Calculations on InGaAsSb (space group Pmm2) (+1.5% biaxial strain in the (001) plane) with PBEsol (remark: doubtful: the k-mesh, or the interpolation on it, may be too coarse; without LO-TO splitting) yield a highest phonon wavenumber at q = 0 (without LO–TO splitting) of 219 1/cm.

Calculations on Zr3HfO8 (space group P-4m2) (-3% axial strain in the [001] direction) with PBE yield a computed minimum direct band gap of 3.926 eV.

With optB88-vdW, we obtain for ZnMg3O4 (space group P4/mmm) an average volume per atom of 9.7 A^3/atom.

Calculations on InBSb2 (space group R3m) with LDA yield a D_calc of 6.133 g/cm3, a mean nearest-neighbour (NN) spacing of 2.409 Å, a lattice constant a of 4.051 Å, a cell parameter along the c axis of 21.10 Å and an average of the 4 shortest interatomic distances from the B site of 2.385 Å.

With PET-OMAD-S (machine-learned potential), we obtain for NbP (niobium phosphide) (space group I41md) (+1.6% axial strain in the [110] direction) an energy difference ΔE with respect to the unstrained lattice of 3.874 meV per atom and a uniaxial stress (tension positive) of 5.045 GPa.

With PET-OMat-S (machine-learned potential), we obtain for Au2Mn (space group I4/mmm) ((001)-plane biaxial strain: +2.4%, cell clamped out of plane) an energy difference ΔE with respect to the unstrained lattice of 13.56 meV per atom and a mean biaxial stress (tension positive) of 5.007 GPa.

With PBEsol, we obtain for MgTe (magnesium telluride) (space group P63mc) (+1% axial strain in the [11-20] direction) a lowest zone-centre optic mode frequency (negative when imaginary) of 28.42 1/cm and an average electronic part of the relative permittivity of 5.586.

With PBEsol, we obtain for In2SbBi (space group P21/m) (biaxial ε_∥ = +0.8%, (001) plane) a lattice constant a of 4.905 Å, a length of lattice vector b of 4.870 Å, a cell parameter along the c axis of 9.602 Å, a D_calc of 8.116 g/cm3, a mean nearest-neighbour (NN) spacing of 3.037 Å and a shortest bond length from Bi to its first coordination sphere of 3.091 Å.

Calculations on GaNbSe4 (space group P2/m) (+1.6% biaxial strain in the (100) plane) with PBEsol yield a computed band-gap energy of 0.00 eV.

Calculations on NbTaMgO6 (space group P-421m) with PBE (remark: doubtful: it includes the strain energy of another functional's geometry) yield a formation energy per atom of -2.74 eV/atom.

With PBE, we obtain for Cu2SrO2 (space group I41/amd) (biaxial ε_∥ = -0.8%, (001) plane) a (001) out-of-plane strain of 0.579 %.

With PBE, we obtain for Sn2ZnHgO6 (space group R3) (biaxial ε_∥ = -1.2%, (0001) plane) a lattice constant a of 5.457 Å, a cell parameter along the c axis of 14.87 Å, a D_calc of 7.786 g/cm3, a mean nearest-neighbour (NN) spacing of 2.088 Å, a shortest bond length from O to its first coordination sphere of 2.069 Å and a maximum first-shell bond length around oxygen of 2.336 Å.

Calculations on ZrMoC2 (space group R-3m) (-2.4% uniaxial strain along [0001]) with PBE yield a mean transverse normal strain of 0.614 %.

With PBEsol, we obtain for Al4Ga4As7Sb (space group Pm) (-1% axial strain in the [001] direction) a hole effective mass (harmonic mean over directions) of 0.137 mₑ, an energy difference ΔE with respect to the unstrained lattice of 0.913 meV per atom and a uniaxial stress (tension positive) of -1.184 GPa.

With PBEsol, we obtain for WHfN2 (space group P-6m2) a B_0 of 315 GPa.

With CHGNet 0.3.0 (machine-learned potential), we obtain for IrRu (space group P-6m2) (biaxial ε_∥ = -1.2%, (0001) plane) an average volume per atom of 14.1 A^3/atom.

With PBEsol, we obtain for PbTiSr2O6 (space group P4/mmm) (remark: doubtful: it includes the strain energy of another functional's geometry) a formation energy per atom of -2.44 eV/atom.

With MACE-MPA-0 (machine-learned potential), we obtain for Ni4NbTi (space group F-43m) an average volume per atom of 12.9 A^3/atom.

Calculations on CuSnPF (space group P4/mmm) with r2SCAN yield a lowest zone-centre optic mode frequency (negative when imaginary) of -51.07 1/cm.

Calculations on Mo3TaCN (space group Cm) with r2SCAN yield an average volume per atom of 12.6 A^3/atom.

Calculations on double perovskite FeCrLa2O6 (space group R-3) with MACE-MPA-0+D3(BJ) (machine-learned potential) (remark: without LO-TO splitting) yield a highest phonon wavenumber at q = 0 (without LO–TO splitting) of 547 1/cm.

With r2SCAN, we obtain for Ga2InP3 (space group P3m1) an elastic modulus C33 of 174.1 GPa, an elastic modulus C44 of 41.99 GPa, a ν_VRH of 0.253, an empirical Vickers hardness estimate of 7.225 GPa, a longitudinal sound velocity v_l (polycrystalline) of 5.757 km/s and a polycrystalline transverse sound velocity of 3.310 km/s.

With EAM (force field), we obtain for Pt2CoFe (space group I-4m2) an average volume per atom of 12.8 A^3/atom.

With MACE-MPA-0+D3(BJ) (machine-learned potential), we obtain for Hf2LaKO6 (space group I-42m) (ε = +3% along [001], all other strain components zero) (remark: without LO-TO splitting) a highest phonon wavenumber at q = 0 (without LO–TO splitting) of 731 1/cm.

With LDA, we obtain for CdZnSSe (space group Pmm2) a hole effective mass (harmonic mean over directions) of 0.182 mₑ.

With LDA, we obtain for B2 rhodium aluminide (space group Pm-3m) a density of states within about 0.2 eV of the Fermi energy of 0.273 states/eV per atom and an average electron speed at the Fermi level of 5.667 10⁵ m/s.

With MACE-MPA-0 (machine-learned potential), we obtain for CoCrY2O6 (space group P-6m2) a G_H of 52.26 GPa, a Hill-averaged Young's modulus of 140.7 GPa, an elastic modulus C11 of 201.8 GPa, an elastic modulus C12 of 116.1 GPa, an elastic modulus C13 of 131.5 GPa and an elastic modulus C33 of 212.8 GPa.

With LDA, we obtain for Cs2BrI (space group P4/mmm) a m_e* of 0.29 mₑ.

Calculations on NiSbS3 (space group C2/m) with rev-vdW-DF2 yield a computed band-gap energy of 0.00 eV.

With r2SCAN, we obtain for NiCoSi4 (space group C2/m) (remark: doubtful: the average over energy may be far from the value at the Fermi level itself, and can even change the other way) a density of states within about 0.4 eV of the Fermi energy of 0.166 states/eV per atom.

With revPBE+D3(BJ), we obtain for In5AlAs6 (space group Cm) (remark: doubtful: it includes the strain energy of another functional's geometry) a formation energy per atom of -0.17 eV/atom.

With PBEsol, we obtain for monoclinic HfO2 (space group P21/c) a shortest bond length from Hf to its first coordination sphere of 2.048 Å and a maximum first-shell bond length around hafnium of 2.226 Å.